DFT results

crystal & case & method & remark & IR band intensity per simulation cell (electric field along the surface normal) [km/mol] \\
\hline
bare Ru(0001) & band of the in-plane vibration of H bonded to three Ru (the higher in wavenumber of 2 such; one mode per cell) at the reacting site before the step C5H5* + H* → CpH (earlier: CpH dissociates at a bond to H), 1.0 nm² cell & DFT-PBEsol & not checked against measurements & 0.3 \\
amorphous InGaZnO4 with 6.9 OH per nm² & band of the wag of CH2 bonded to C and O (mixed with the umbrella of CH3 bonded to C; 3 modes per cell) at the reacting site after the step O-H* + Si(OEt)4 → O-Si(OEt)3* + EtOH, 1.2 nm² cell & DFT-PBEsol & not checked against measurements; one small patch, and a learned potential made the glass; the product may have lower forms & 3.1 \\